First-principles data

Q: What does HSE give for the (11-20) surface plane of CoAu3Al6 (No. 156) (8.5 Å film)?
A: The density of states within about 0.2 eV of the Fermi level is 0.234 states/eV per atom.

Task: estimate the GGA-PBEsol result for a (101)-oriented slab of Ca4PtAu (about 12 Å thick ({111} on the underlying cubic axes)).
Answer: work function 2.77 eV